Calculations on hydrogen interstitial (H_i) in low-density amorphous InGaZnO₄, density 5.24 g/cc (charge state -1, OH group bound to Ga (1.95 Å) and In (2.28 Å) through O, H···O distance to the next O 2.64 Å) with r2SCAN (remark: a learned potential made the glass; this method's wavenumbers just missed their lab check) yield a harmonic O–H stretch wavenumber of 3779 cm-1, an O–H distance of 0.964 angstrom and a q_Bader(H) of 0.57 e. With optB88-vdW//rev-vdW-DF2, we obtain for the reaction CCHCHCHCO* → CHCHCHC* + CO* on Ni(111) (remark: the same calculation in rev-vdW-DF2 missed its lab check) an intrinsic activation energy of the surface step, from the adsorbed reactant of 0.49 eV. With HSE06, we obtain for Ge substituting for Al (GeAl) in aluminum nitride (charge 0, spin 1/2, about Cs symmetry, nucleus: Al with 4 N at 1.89 to 1.90 Å, 5.22 Å from the atom with the most spin, mean of 2 alike) (remark: this charge is never the stable one) an e²qQ/h of ²⁷Al of 1.84 MHz, an asymmetry parameter of the electric-field-gradient (EFG) tensor of 0.22, a net spin within the atom's Voronoi cell of 0.003 electrons, a net s-electron spin within the atom's projector augmented-wave sphere of 0.001 electrons and a p-orbital spin population in the atom's PAW sphere of 0.001 electrons. Calculations on a C atom (bonded to 3 H and Al; one of 3 alike) of intact adsorbed AlMe3 on α-cristobalite SiO2(101) with 2.4 OSiMe3 and 2.4 OH per nm² (coverage 0.61 per nm²) with r2SCAN ΔSCF on r2SCAN+rVV10 geometries (remark: not checked against measurements; one of several forms of this termination) yield a C 1s BE shift from the vapor-phase AlMe3 value for C with bonds to 3 H and Al of -1.77 eV, an initial-state C 1s binding-energy shift vs. C bound to 3 H and Al in gas-phase trimethylaluminum of -0.88 eV and a final-state (screening) part of the C 1s shift (relative to C bonded to 3 H and Al in gaseous AlMe3) of -0.89 eV. With ωB97M-V/SMD//B3LYP-D4 with 12 explicit outer waters, we obtain for the aqueous equilibrium [Ag(NH3)3]⁺ + NH3 ⇌ [Ag(NH3)4]⁺ (remark: this method missed its lab check; the method's mean absolute error on like measurements is 1.8 log units; a species often fell apart among outer waters) a log10 K_assoc at T = 25 °C of 0.3 and a standard Gibbs energy of reaction (Δ_rG°) at 25 °C of -1.7 kJ mol⁻¹. With PBE0-D3(BJ), we obtain for the gas-phase reaction Ir(hfac)(CO)2 → Ir(CF3)(CO)2 + CF3C(O)CHCO (hfac: hexafluoroacetylacetonate) (remark: a bond opens before this saddle, over an unknown barrier) an absolute value of the TS imaginary frequency of 306 cm-1, a C–C distance at the transition state (breaking bond) of 1.895 angstrom, a TS Ir···O distance (bond cleavage) of 3.085 angstrom and a length of the forming Ir-C bond in the transition state of 2.528 angstrom. With r2SCAN, we obtain for Al at the Cu(111)/Ta-terminated rock-salt TaN(111) coincidence interface (solute on the most open Cu site, one per 0.72 nm², 13:9 cell match, 13.9° rotation, TaN strain -2.3% and -2.3%) (remark: not checked against measurements; an idealized interface, with no sites tried inside the TaN; the partner has distorted) a segregation energy ΔE_seg from a bulk Cu substitutional site (negative if bound) of -0.19 eV. Calculations on monoclinic (P21/c) ZrO2 with N on 3.12% of the anion sites and H on 3.12% of the anion sites (stress-free, Zr32O60N2H2 cell) with r2SCAN+rVV10 yield a mean Born dynamical charge of Zr of 5.26 e, a mean Born dynamical charge of O of -2.66 e, a mean Born dynamical charge of N of -3.30 e and a mean Born dynamical charge of H of -0.95 e. With r2SCAN, we obtain for polar orthorhombic (Pca21) ZrO₂ with Mn on 6.25% of the cation sites and compensating vacancies on 3.12% of the O sites (fully relaxed, single Zr₃₀Mn₂O₆₂ SQS) (remark: not checked against measurements) a bulk modulus K (VRH) of 192 GPa and a Hill-averaged shear modulus of 92 GPa. Calculations on Al at the bcc Mo Σ5 (210)[001] symmetric tilt GB (1 solute atom per 0.89 nm²) with RPBE (remark: the same calculation in r2SCAN missed its lab check) yield a segregation energy at the most stable site, relative to a substitutional site in bulk Mo (negative = favorable segregation) of -0.25 eV. With r2SCAN on r2SCAN+rVV10 geometries, we obtain for a C atom (in CO; bonded to O, and to 3 W of the surface) of the adsorbed product of the step Ru(dmbd)(CO)3 → Ru(dmbd)(CO)2* + CO* (dmbd = 2,3-dimethylbutadiene) on clean W(110) (surface coverage 0.88 nm⁻²) (remark: the product may have lower forms) a ground-state Bader charge of C of 0.07 e, a Bader atomic charge q(C) in the core-hole final state, hole charge counted of -0.55 e and a gain in QTAIM electron population of the adsorbate due to the core hole (exaggerates the charge transfer) of 1.10. Calculations on C in place of N at the 180° domain wall on (21-30) in wurtzite AlN (an IDB* with a kink every 2½ cells, whose step moves those kinks, at +2% biaxial strain across the polar axis, charge -1, one defect per 82 Å² of wall) with r2SCAN+rVV10 yield a distance from C to its nearest bonded neighbour at the lowest-energy domain-wall site of 1.90 angstrom, a Q_B(C), lowest-energy site at the wall of -3.10 e, a minimum C bond length in the lower-energy domain of 1.91 angstrom and a Bader charge of C in its preferred domain of -3.09 e. Calculations on a surface Hf atom (bonded to 3 O and 5 F, and to N of the adsorbate; 1.6 Å below the adsorbate-free surface's top heavy atom) beside intact adsorbed Hf(NMe2)4 on fluorinated (1̄11) face of monoclinic-phase HfO₂ carrying 18.3 fluorine atoms per square nanometer (surface coverage 0.76 nm⁻²) with HSE06 ΔSCF on r2SCAN+rVV10 geometries (remark: its lab check passed, but had no case like this; the surface is metastable, as it has a lower form; its calibration, in a metal, may not carry over; a bond of the surface opens; less sure for a transition metal in a compound) yield a Hf 4f7/2 core-level binding energy (CLBE, from the surface's pre-adsorption vacuum level, aligned to one measured peak) of 25.28 eV. Calculations on an isolated pair of neutral Xe and Pb atoms (lowest electronic state found, relative to the separate atoms) with scalar-relativistic r2SCAN (remark: not checked against measurements; lacks spin-orbit coupling, which matters here) yield a pair interaction energy at an interatomic distance of 1.2 Å of 170.1 eV, a pair interaction energy at an interatomic distance of 1.3 Å of 115.6 eV, a pair interaction energy at an interatomic distance of 1.4 Å of 79.91 eV, a pair interaction energy at an interatomic distance of 1.5 Å of 55.99 eV, a pair interaction energy at an interatomic distance of 1.6 Å of 39.56 eV and a pair interaction energy at an interatomic distance of 1.8 Å of 19.95 eV. Calculations on Al substituting for Mo (AlMo) in molybdenum disilicide (space group I4/mmm) (chemical potentials bounded by the elemental phases or spontaneous vacancy formation, competing compounds not considered) with r2SCAN (remark: not checked against measurements; may not be converged with the cell's size) yield a defect formation energy of dissolved Al, Mo-rich chemical potentials, bulk Al reference of 3.81 eV and a defect formation energy of dissolved Al, Si-rich chemical potentials, bulk Al reference of 2.40 eV. Calculations on IrF₆ + Al(CH₃)₃ → Ir(CH₃)F₅ + Al(CH₃)₂F (gas-phase ligand exchange) with PBE0-D3(BJ)//ωB97X-D3(BJ) (remark: not checked against measurements; strong spin-orbit coupling is left out) yield a transition-state enthalpy at 298 K (relative to the separated reactants, quartet path, step 2 of 2) of -164.4 kJ/mol. Calculations on B at the (101̄3)[12̄10] symmetric tilt boundary in hexagonal close-packed Ru (at interstitial sites, 2.25 atoms nm⁻² of solute) with r2SCAN yield a minimum B-Ru internuclear distance of 2.12 angstrom, a QTAIM (Bader) atomic charge of the B solute of -0.18 e and a normal expansion relative to the clean grain boundary of 0.06 angstrom. Calculations on Cr(acac)3 adsorbed on bare Cu(111) (coverage 0.67 per nm², intact) with r2SCAN+rVV10 (remark: partly dissociated, with a bond stretched by over 18%) yield a d_min(Cr_ads-Cu_surf) of 2.64 angstrom, a d_min(O_ads-Cu_surf) of 2.07 angstrom, a maximum change in Cr–O bond length upon adsorption of 1.913 angstrom, a maximum change in C–O bond length upon adsorption of 0.033 angstrom and a largest C-C bond length change, adsorbed minus free molecule of -0.013 angstrom. With ωB97M(2)//PBE0-D3(BJ), we obtain for the gas-phase reaction Al(OiPr)3 + NH3 → Al(NH2)(OiPr)2 + iPrOH (remark: not checked against measurements; the saddle lies below the separated products; the reactants first form a complex; the barrier from the reactants' complex may be much higher) an enthalpy of activation, ΔH‡, at T = 298 K for a single step, with separated reactants as the zero of enthalpy of -29.1 kJ mol⁻¹. With PBEsol on HSE06 geometries, we obtain for the As–vacancy complex (AsN–VGa) in gallium(III) nitride (charge -2, spin 1/2, about Cs symmetry, nucleus: Ga with 3 N at 1.95 to 1.97 Å and 1 As at 2.36 Å, 2.36 Å from the atom with the most spin, mean of 2 alike) a ⁶⁹Ga quadrupole coupling constant of 11.9 MHz and a net spin within the atom's Voronoi cell of 0.048 electrons. Calculations on Ga_Si at the (111) intrinsic stacking fault in silicon (space group Fd3̄m) (charge state -1) with PBEsol on rescaled r2SCAN geometries (VASP) (remark: not checked against measurements; may be wrong, to judge by measurements) yield an E_seg at the site nearest the fault plane, negative for binding of -0.032 eV. With rev-vdW-DF2//r2SCAN+rVV10, we obtain for the reaction C2H5* → C2H5(g) (desorption of a radical) at a surface As adatom on otherwise clean GaAs(111)B-2×2 (with a bare neighbouring As atom, 1.66 nm² surface cell) (remark: not checked against measurements) a ΔE_des of 0.81 eV. With r2SCAN+rVV10, we obtain for the etch step (*Ge)2GeCl2 + HCl(g) → (*Ge)GeCl3 + *GeH (HCl breaking the Ge-Ge back bond; once the site has reacted with 1 HCl) on Ge(111), with one Cl on each top Ge atom (1.25 nm² cell) (remark: includes the strain of a crowded layer; other bonds change too; the saddle covers only a later part of the step) a r(Ge-Cl) at the TS, bond formed of 2.46 angstrom, a r(Ge-H) at the TS, bond formed of 1.89 angstrom, a Cl-H separation at the saddle point (bond broken in the reaction) of 1.53 angstrom, a Ge···Ge separation in the transition state, a bond that is broken of 4.94 angstrom and a lower bound on the magnitude of the transition-state imaginary frequency of 409 cm-1. Calculations on S substituting for Co at the Σ11 (113)[1-10] symmetric tilt grain boundary in fluorite CoSi2 (1.07 solute atoms per nm²) with RPBE (remark: not checked against measurements) yield a segregation energy relative to the equivalent site in bulk CoSi₂ (negative if bound), most stable site of -0.82 eV. With rev-vdW-DF2, we obtain for SiH₂I₂/δ-Ni₂Si(100) (Ni-terminated, axes b < a < c) (remark: this method missed its lab check; an adsorbate has partly split; some starts fell apart, so it may be short-lived) an energy of adsorption (negative = exothermic) of -2.64 eV and a formation energy referenced to gas-phase HI, SiH₄ and H₂ of -3.97 eV. With rev-vdW-DF2//r2SCAN+rVV10, we obtain for the reaction Mo(CO)6 → Mo(CO)5* + CO at a full inhibitor layer of butyltrihydroxysilane (bound by Si(nBu)(OH)3 + NH2* → SiC4H11O3* + NH3; 3.4 per nm²), less one molecule per cell, on a-Si₃N₄ with an areal density of 4.3 per nm² for NH₂ and 4.3 per nm² for NH (1.16 nm² supercell) (remark: not checked against measurements; from a constrained structure, not a true saddle; its edge-sharing tetrahedra may be unusually reactive; one patch of a glass that a learned potential made; the reference layer relaxed to a lower form; the slab has a lower form) a saddle-point energy relative to the isolated reactants of 0.97 eV, a ΔE‡ (from the adsorbed state) of 1.71 eV and a ΔE_TS = E_TS(with inhibitor) − E_TS(without inhibitor), best site on each surface of 0.31 eV. With scalar-relativistic PBE0, we obtain for an isolated pair of neutral Ne and In atoms (lowest electronic state found, classical scattering by the repulsive part of the potential, by centre-of-mass energy) (remark: not checked against measurements) a MTCS at 100 eV of 3.45 Å², a MTCS at 300 eV of 2.03 Å², a MTCS at 1000 eV of 0.992 Å² and a MTCS at 3000 eV of 0.466 Å². Calculations on an ordered monolayer of the thiol C12H23F3S (R-SH → RS* + H*, R = 12,12,12-trifluorododecyl, H* on a surface anion) on pristine (0001) face of the α polymorph of Al₂O₃ (areal density 3.83 nm⁻², 3-molecule supercell) with rev-vdW-DF2 (remark: this kind of calculation missed its lab check; such changes were mostly too negative; includes a rearrangement of the surface; a surface atom has sunk, which raises the work function, and another form may be as low) yield a work function shift relative to the uncoated surface, from the vacuum potential step in the absence of band bending of 3.33 eV. With LC-ωPBE-D3(BJ)/SMD//B3LYP-D4, we obtain for the cleavage of the Si–Si bond in the Si cluster model SiF₃-SiH₃ by aqueous OH⁻ (3 extra explicit H2O, [etchant] = 1 M, associative pathway) (remark: this method missed its lab check; the change with temperature is unreliable) a log₁₀(k_TST/s⁻¹) per bond (80 °C, [etchant] = 1 M) of -0.7. With PBEsol, we obtain for antisite mixing between the sublattices of CuAl (space group C2/m) (long-range atomic order 0.76, ordered limit 1, random limit 0) an RMS atomic displacement from lattice sites of 0.15 angstrom and a largest principal strain against the perfect crystal at equal volume (in any cell, uncertain by up to 2 points) of 0.9 %. Calculations on HCl adsorbed on the Al-terminated RuAl(100) surface pre-covered by 20.5 O nm⁻² (surface cell area 1.07 nm²) with optB88-vdW//rev-vdW-DF2 (remark: the same calculation in rev-vdW-DF2 missed its lab check on clean surfaces; the surface itself rearranges; the layer has a lower arrangement that the search missed; may include a further rebuilding of the surface) yield an energy of adsorption (negative = exothermic) of -0.42 eV and a ΔE_ads relative to the clean surface (positive = weaker adsorption) of -0.11 eV. With r2SCAN+rVV10, we obtain for COS adsorbed on the hydroxylated anatase TiO₂ (001) surface (4.7 terminal OH nm⁻²) (molecular adsorption, coverage 0.78 nm⁻²) (remark: the real surface's reconstruction is left out) a surface preparation energy (distortion to the adsorption geometry) of 0.01 eV, a ΔE_def of the adsorbate of 0.00 eV, an interaction energy of the deformed adsorbate and surface of -0.43 eV, an adsorption energy contribution from nonlocal vdW correlation of -0.20 eV, an adsorption-induced change in zero-point energy of 0.02 eV and a highest harmonic ν̃ of the adsorbate of 2093 cm-1.